Calculations on Co12Ag3Pd (#187) with MACE-MPA-0 (machine-learned potential) yield a C44 of 49.27 GPa, a VRH Poisson's ratio of 0.315, a longitudinal acoustic velocity (polycrystalline average) of 5.190 km s⁻¹, a polycrystalline shear wave velocity of 2.695 km s⁻¹ and a θ_D from the mean sound velocity of 385.1 K.
With BLYP, we obtain for IrIn2 (#225) a C44 of 29.09 GPa, a VRH Poisson's ratio of 0.352, a longitudinal acoustic velocity (polycrystalline average) of 3.518 km s⁻¹, a polycrystalline shear wave velocity of 1.682 km s⁻¹ and a θ_D from the mean sound velocity of 197.0 K.
With SevenNet-l3i5 (machine-learned potential), we obtain for Hf5MoRu4 (P4/mmm) a C44 of 28.39 GPa, a VRH Poisson's ratio of 0.412, a longitudinal acoustic velocity (polycrystalline average) of 4.266 km s⁻¹, a polycrystalline shear wave velocity of 1.654 km s⁻¹ and a θ_D from the mean sound velocity of 215.5 K.
Calculations on In5PBi2Sb2 (I-4m2) with MACE-MPA-0 (machine-learned potential) yield a C44 of 17.42 GPa, a VRH Poisson's ratio of 0.353, a longitudinal acoustic velocity (polycrystalline average) of 3.125 km s⁻¹, a polycrystalline shear wave velocity of 1.491 km s⁻¹ and a θ_D from the mean sound velocity of 152.4 K.
Calculations on L12 NbIr3 with PBEsol+D3(BJ) yield a C44 of 293.3 GPa, a VRH Poisson's ratio of 0.234, a longitudinal acoustic velocity (polycrystalline average) of 5.942 km s⁻¹, a polycrystalline shear wave velocity of 3.501 km s⁻¹ and a θ_D from the mean sound velocity of 476.2 K.
With PET-OMAD-S (machine-learned potential), we obtain for GeSn8C (#160) a C44 of 14.96 GPa, a VRH Poisson's ratio of 0.340, a theoretical Vickers hardness (H_v, empirical model) of 2.533 GPa, a longitudinal acoustic velocity (polycrystalline average) of 3.445 km s⁻¹, a polycrystalline shear wave velocity of 1.695 km s⁻¹ and a θ_D from the mean sound velocity of 183.6 K.
Calculations on LaHfNbO6 (#149) with MACE-MPA-0 (machine-learned potential) yield a C44 of 48.13 GPa, a VRH Poisson's ratio of 0.321, a longitudinal acoustic velocity (polycrystalline average) of 5.607 km s⁻¹, a polycrystalline shear wave velocity of 2.881 km s⁻¹ and a θ_D from the mean sound velocity of 392.7 K.
Calculations on Mg6SnSiO2 (P4/mmm) with SevenNet-l3i5 (machine-learned potential) yield a C44 of 33.24 GPa, a VRH Poisson's ratio of 0.336, a longitudinal acoustic velocity (polycrystalline average) of 5.937 km s⁻¹, a polycrystalline shear wave velocity of 2.953 km s⁻¹ and a θ_D from the mean sound velocity of 395.2 K.
Calculations on Sc2V3Rh (#166) with SevenNet-0 (machine-learned potential) yield a C44 of 29.28 GPa, a VRH Poisson's ratio of 0.400, a longitudinal acoustic velocity (polycrystalline average) of 5.458 km s⁻¹, a polycrystalline shear wave velocity of 2.227 km s⁻¹ and a θ_D from the mean sound velocity of 291.7 K.
With MACE-MPA-0 (machine-learned potential), we obtain for Fe3CoSi4 (#146) a C44 of 132.0 GPa, a VRH Poisson's ratio of 0.233, a longitudinal acoustic velocity (polycrystalline average) of 7.641 km s⁻¹, a polycrystalline shear wave velocity of 4.510 km s⁻¹ and a θ_D from the mean sound velocity of 675.9 K.
Calculations on TaWCo4 (P-3m1) with PBEsol yield a C44 of 96.54 GPa, a VRH Poisson's ratio of 0.308, a longitudinal acoustic velocity (polycrystalline average) of 5.801 km s⁻¹, a polycrystalline shear wave velocity of 3.058 km s⁻¹ and a θ_D from the mean sound velocity of 445.8 K.
With PET-MAD-S 1.6 (machine-learned potential), we obtain for Al4GaN5 (I-4) a C44 of 185.2 GPa, a VRH Poisson's ratio of 0.231, a theoretical Vickers hardness (H_v, empirical model) of 19.26 GPa, a longitudinal acoustic velocity (polycrystalline average) of 9.701 km s⁻¹, a polycrystalline shear wave velocity of 5.741 km s⁻¹ and a θ_D from the mean sound velocity of 861.1 K.
Calculations on Rb2CaSnTe4 (#121) with PET-OMAD-S+D3(BJ) (machine-learned potential) yield a C44 of 11.25 GPa, a VRH Poisson's ratio of 0.280, a longitudinal acoustic velocity (polycrystalline average) of 2.823 km s⁻¹, a polycrystalline shear wave velocity of 1.560 km s⁻¹ and a θ_D from the mean sound velocity of 161.0 K.
Calculations on LiSc4Ru2 (R-3m) with PET-OMat-S (machine-learned potential) yield a C44 of 36.36 GPa, a VRH Poisson's ratio of 0.381, a longitudinal acoustic velocity (polycrystalline average) of 4.873 km s⁻¹, a polycrystalline shear wave velocity of 2.140 km s⁻¹ and a θ_D from the mean sound velocity of 269.3 K.
Calculations on Cd2Zn2STe3 (R3m) (on the lattice of Mg2Zn2STe3) with PET-OMat-S (machine-learned potential) yield a C44 of 15.50 GPa, a VRH Poisson's ratio of 0.348, a longitudinal acoustic velocity (polycrystalline average) of 3.541 km s⁻¹, a polycrystalline shear wave velocity of 1.709 km s⁻¹ and a θ_D from the mean sound velocity of 185.2 K.
Calculations on Zr3TaGa2 (#164) with PET-OMat-S (machine-learned potential) yield a C44 of 48.61 GPa, a VRH Poisson's ratio of 0.316, a longitudinal acoustic velocity (polycrystalline average) of 4.638 km s⁻¹, a polycrystalline shear wave velocity of 2.405 km s⁻¹ and a θ_D from the mean sound velocity of 298.5 K.
Calculations on Ag8Cu (#164) with GFN1-xTB (tight binding) yield a C44 of 21.99 GPa, a VRH Poisson's ratio of 0.404, a longitudinal acoustic velocity (polycrystalline average) of 3.879 km s⁻¹, a polycrystalline shear wave velocity of 1.558 km s⁻¹ and a θ_D from the mean sound velocity of 198.9 K.
With PET-OMAD-S (machine-learned potential), we obtain for Ta2ZnC (R-3m) (on the lattice of Mo2ZnC) a C44 of 132.4 GPa, a VRH Poisson's ratio of 0.289, a longitudinal acoustic velocity (polycrystalline average) of 5.367 km s⁻¹, a polycrystalline shear wave velocity of 2.925 km s⁻¹ and a θ_D from the mean sound velocity of 412.8 K.
Calculations on Nb4HgAlC2 (#187) with PET-OMat-S (machine-learned potential) yield a C44 of 89.89 GPa, a VRH Poisson's ratio of 0.264, a longitudinal acoustic velocity (polycrystalline average) of 5.723 km s⁻¹, a polycrystalline shear wave velocity of 3.241 km s⁻¹ and a θ_D from the mean sound velocity of 430.8 K.
Calculations on V5CuSi2 (#115) with PET-OMat-S (machine-learned potential) yield a C44 of 52.05 GPa, a VRH Poisson's ratio of 0.344, a longitudinal acoustic velocity (polycrystalline average) of 6.412 km s⁻¹, a polycrystalline shear wave velocity of 3.128 km s⁻¹ and a θ_D from the mean sound velocity of 445.5 K.
Calculations on RuRh2In3 (#123) with MACE-MPA-0 (machine-learned potential) yield a C44 of 79.52 GPa, a VRH Poisson's ratio of 0.316, a longitudinal acoustic velocity (polycrystalline average) of 4.615 km s⁻¹, a polycrystalline shear wave velocity of 2.394 km s⁻¹ and a θ_D from the mean sound velocity of 310.5 K.
With SevenNet-0 (machine-learned potential), we obtain for GaB2NP2 (#156) (on the lattice of GaB2NAs2) a C44 of 32.88 GPa, a VRH Poisson's ratio of 0.219, a longitudinal acoustic velocity (polycrystalline average) of 5.606 km s⁻¹, a polycrystalline shear wave velocity of 3.363 km s⁻¹ and a θ_D from the mean sound velocity of 462.8 K.
With PET-OMat-S (machine-learned potential), we obtain for Ta5Mn4Co (#123) a C44 of 80.32 GPa, a VRH Poisson's ratio of 0.317, a longitudinal acoustic velocity (polycrystalline average) of 5.038 km s⁻¹, a polycrystalline shear wave velocity of 2.608 km s⁻¹ and a θ_D from the mean sound velocity of 357.5 K.
Calculations on In7As3Sb4 (R3) with PET-MAD-S 1.6 (machine-learned potential) yield a C44 of 19.03 GPa, a VRH Poisson's ratio of 0.304, a theoretical Vickers hardness (H_v, empirical model) of 3.287 GPa, a longitudinal acoustic velocity (polycrystalline average) of 3.705 km s⁻¹, a polycrystalline shear wave velocity of 1.968 km s⁻¹ and a θ_D from the mean sound velocity of 206.3 K.